DFT results

[GGA-PBEsol] antifluorite K2Te: mean electron effective mass = 0.29 electron masses
[GLLB-SC] tetragonal PbCdS2 (space group P-4m2), at the lattice parameters of CdHgS2: mean electron effective mass = 0.48 electron masses
[GGA-PBEsol] tetragonal AlInP2 (space group P-4m2), at the lattice parameters of GaAlP2: mean electron effective mass = 0.31 electron masses
[DFT-LDA] AlBN2 (space group P-4m2), +1.5% shear strain between [001] and [100]: mean electron effective mass = 0.42 electron masses
[GGA-PBE] rock-salt MgS (space group Fm-3m), +1% biaxial strain in the (001) plane: mean electron effective mass = 0.35 electron masses
[revPBE] trigonal HfSiC2 (space group P3m1), biaxially strained by -0.8% in the (0001) plane: mean electron effective mass = 0.39 electron masses
[GGA-PBE] tetragonal AlGa2N3 (space group I-4m2): mean electron effective mass = 0.19 electron masses
[GFN1-xTB (tight binding)] anatase TiO2 (space group I41/amd), at 5 GPa (remark: doubtful): mean electron effective mass = 0.98 electron masses [experiment: TiO2 (anatase, I41/amd) at ambient pressure: electron mass = 1 m_e (approximate)]
[rSCAN] marcasite-type RuAs2: mean electron effective mass = 0.73 electron masses
[GGA-PBEsol] tetragonal BPS4 (space group I-4): mean electron effective mass = 2.06 electron masses
[WC] hexagonal La2O3 (space group P-3m1), -2.4% uniaxial strain along [0001]: mean electron effective mass = 1.23 electron masses
[rSCAN] rock-salt NaBr (space group Fm-3m): mean electron effective mass = 0.33 electron masses
[PW91] defect chalcopyrite Al2CdS4 (space group I-4): mean electron effective mass = 0.28 electron masses
[DFT-LDA] 3C-SiC (space group F-43m): mean electron effective mass = 0.29 electron masses [experiment: electron mass = 0.31 m_e (zincblende)]
[GGA-PBEsol] cubic Na4BrCl3 (space group Pm-3m): mean electron effective mass = 0.37 electron masses
[GGA-PBEsol] rutile SnO2: mean electron effective mass = 0.18 electron masses [experiment: electron mass = 0.3 m_e (density-of-states)]
[vdW-DF-cx] antifluorite Li2Se (space group Fm-3m), at 8 GPa: mean electron effective mass = 0.35 electron masses
[DFT-LDA] marcasite FeS2 (space group Pnnm), under 10 GPa pressure (remark: doubtful): mean electron effective mass = 1.41 electron masses
[GLLB-SC] CdZnS2 (space group P-4m2): mean electron effective mass = 0.19 electron masses
[DFT-LDA] rhombohedral Ga3Sr3Si2GeH3 (space group R3) (remark: doubtful: the gap is so narrow that the bands may be inverted): mean electron effective mass = 0.29 electron masses
[GGA-PBEsol] beta-cristobalite SiO2 (space group I-42d): mean electron effective mass = 0.55 electron masses [experiment: SiO2 (amorphous): electron mass = 0.5 m_e (film, tunnelling effective mass, thermally grown thin oxide, Fowler-Nordheim tunnelling)]
[LAK] trigonal AlGaInP3 (space group P3m1): mean electron effective mass = 0.19 electron masses
[revPBE] zinc-blende AlAs, under 1 GPa pressure: mean electron effective mass = 0.31 electron masses [experiment: AlAs (zincblende, F-43m) at ambient pressure: electron mass = 0.35 m_e (X minimum)]
[GGA-PBEsol] matlockite-type SrFI: mean electron effective mass = 0.38 electron masses